compound  space group  theory  magnetization M [μB/atom]
samarium dihydride  Fm$\bar{3}$m  PBEsol+SOC  1.95